Task: estimate the Slack's formula on r2SCAN's elastic constants result for K2Al2Sb2O7 [R-3m].
Answer: phonon thermal conductivity at room temperature (Slack model) 1.5 W/m·K

Task: estimate the DD-r2SCANH with spin-orbit coupling result for YHSe [P63/mmc].
Answer: offset of the lowest direct gap above the band gap computed with DD-r²SCANH 0.00 eV

Q: What does PBEsol, from the optical spectrum give for Cs4C29 [P2/m] (wavelength: 633, thickness: 10)?
A: The Drude plasma frequency is 2.71 eV.

Task: estimate the DFT (PBEsol) result for Th2PPo [R-3m].
Answer: E_f -1.20 eV/atom

Task: estimate the HSE06 hybrid DFT result for Ca3GeS4 [R3m].
Answer: E_f -1.80 eV/atom

Q: What does r2SCAN+rVV10 give for La4Ge3S12 [R3c]?
A: The E_f is -1.58 eV/atom.

Task: estimate the HSE06 with spin-orbit coupling result for K2PtAs2 [Cmcm].
Answer: difference between the direct and fundamental band gaps (HSE06+SOC) 0.00 eV and spin–orbit lowering of the HSE06 gap Eg 0.01 eV

Task: estimate the r2SCAN meta-GGA result for Cs2KGeF7 [P4/mbm].
Answer: density ρ 4.06 g/cm^3 and cohesive energy (E_coh) 4.07 eV/atom

Task: estimate the time-dependent LDA result for RbBCl4 [I41/a].
Answer: position of the main maximum of −Im(1/ε) in TD-DFT 23.1 eV

Task: estimate the DFT (PBEsol) result for TiIn [P4/mmm].
Answer: electrical resistivity due to phonon scattering at room temperature along the least resistive direction 13.46 micro-ohm cm, electrical resistivity anisotropy ratio (max/min) 2.25, phonon contribution to the electrical resistivity at 77 K (Ziman formula) 2.20 micro-ohm cm, phonon-limited (1/ρ)(dρ/dT) at room temperature 0.37 % per K, electron momentum relaxation time at room temperature (Drude model) 16.7 fs and PBEsol plasma energy 4.21 eV

Task: estimate the r2SCAN+rVV10 result for SiB4S4 [I-4].
Answer: E_f -0.33 eV/atom

Q: What does r2SCAN meta-GGA give for Na3AsS4 [I-42m]?
A: The E_f is -0.86 eV/atom.

Task: estimate the r2SCAN+rVV10 result for Sr2C6P [P-3m1].
Answer: density ρ 3.41 g/cm^3, decomposition energy (negative if stable) -63 meV per atom, cohesive energy (E_coh) 6.42 eV/atom and Fermi-level density of states 0.18 per eV per atom

Task: estimate the r2SCAN meta-GGA result for LiMg2Ni2Sb2 [R3m].
Answer: cell volume per atom 16.6 Å3/atom

Q: What does PBEsol with the coupling to phonons give for LiCaPd2Sb2 [P-3m1]?
A: The linear specific heat coefficient is 12.53 mJ/(mol K²).

Q: What does r2SCAN meta-GGA give for RbCON [R-3c]?
A: The density ρ is 3.27 g/cm^3 and the cohesive energy (E_coh) is 5.11 eV/atom.